PBEsol predicts that Cs2AgSbCl6 double perovskite (Fm-3m, no. 225) (ε_biax = -1% in the (110) plane) has a mean electronic dielectric constant ε_∞ of 4.888 and a polarization-averaged long-wavelength refractive index of 2.211.